Q: What does r2SCAN+rVV10 give for a single Mo adatom on TiN(111), with a full layer of O in the places of the next N (remark: this method missed its lab check on metal adatoms; an idealized termination)?
A: The ΔE_ads from the free atom (negative = exothermic) is -2.648 eV.